First-principles data

Within PBEsol, Ni2PdZn3 (space group P4/mmm) is found to have a c-axis resistivity–mean free path product of 17.69 10⁻¹⁶ Ω m². Sc2SeTe (space group R-3m) was studied in r2SCAN (remark: doubtful), where its c-axis resistivity–mean free path product equals 59.22 10⁻¹⁶ Ω m². Within r2SCAN, BaPtGe3 (space group I4mm) is found to have a c-axis resistivity–mean free path product of 22.26 10⁻¹⁶ Ω m². BaAlZn2Ga2 (space group P-3m1) (in the BaMgZn2Ga2 lattice) was studied in r2SCAN, where its c-axis resistivity–mean free path product equals 28.59 10⁻¹⁶ Ω m². TiPd4 (space group I4/m) was studied in r2SCAN, where its c-axis resistivity–mean free path product equals 12.90 10⁻¹⁶ Ω m². Within r2SCAN, La3Sb2S (space group P-3m1) is found to have a c-axis resistivity–mean free path product of 50.75 10⁻¹⁶ Ω m². Within r2SCAN, LaAuZn2Sn (space group I4mm) is found to have a c-axis resistivity–mean free path product of 17.59 10⁻¹⁶ Ω m². Ca2CuIn (space group P4/mmm) was studied in PBEsol, where its c-axis resistivity–mean free path product equals 12.81 10⁻¹⁶ Ω m². Y3GaN (space group Pm-3m) (+0.8% uniaxial strain along [001]) was studied in PBEsol, where its c-axis resistivity–mean free path product equals 22.13 10⁻¹⁶ Ω m², its energy relative to the unstrained structure equals 0.793 meV atom⁻¹ and its σ (uniaxial, tension positive) equals 1.506 GPa. Nb2AlC (space group R-3m) was studied in r2SCAN, where its c-axis resistivity–mean free path product equals 13.15 10⁻¹⁶ Ω m². Within PBEsol, platinum monoboride (space group P-3m1) is found to have a c-axis resistivity–mean free path product of 90.49 10⁻¹⁶ Ω m². Sc2Sn (space group P63/mmc) (in the Ti2Sn lattice) was studied in PBEsol, where its c-axis resistivity–mean free path product equals 5.029 10⁻¹⁶ Ω m². Within r2SCAN, Sc3GeTe2 (space group P-3m1) is found to have a c-axis resistivity–mean free path product of 22.52 10⁻¹⁶ Ω m². Within PBEsol, Hf2Ga (space group I4/mcm) is found to have a c-axis resistivity–mean free path product of 8.302 10⁻¹⁶ Ω m². Within r2SCAN, LaNbGe (space group P4/nmm) is found to have a c-axis resistivity–mean free path product of 34.43 10⁻¹⁶ Ω m². Within r2SCAN+D3(BJ), Au2Al3 (space group P-3m1) is found to have a c-axis resistivity–mean free path product of 13.76 10⁻¹⁶ Ω m². Within r2SCAN, VSiSb (space group P4/nmm) is found to have a c-axis resistivity–mean free path product of 71.08 10⁻¹⁶ Ω m². Y2Cu2Te (space group P-6m2) was studied in r2SCAN, where its c-axis resistivity–mean free path product equals 64.78 10⁻¹⁶ Ω m². Within r2SCAN, TiPtCu (space group P4/nmm) is found to have a c-axis resistivity–mean free path product of 23.58 10⁻¹⁶ Ω m². Within r2SCAN, LaLuH4 (space group P4/mmm) (SL with (m, n) = (1, 1)) is found to have a c-axis resistivity–mean free path product of 18.05 10⁻¹⁶ Ω m². Nb3Zn2 (space group I4/mmm) (on the lattice of Nb3Au2) was studied in r2SCAN, where its c-axis resistivity–mean free path product equals 13.30 10⁻¹⁶ Ω m². CuInAu2Sn2 (space group R3m) (on the lattice of AgInAu2Sn2) was studied in PBEsol, where its c-axis resistivity–mean free path product equals 13.64 10⁻¹⁶ Ω m². MgNi (space group R-3m) was studied in PBEsol, where its c-axis resistivity–mean free path product equals 8.511 10⁻¹⁶ Ω m². Within PBEsol, SrLa2AlC (space group P4/mmm) is found to have a c-axis resistivity–mean free path product of 17.54 10⁻¹⁶ Ω m².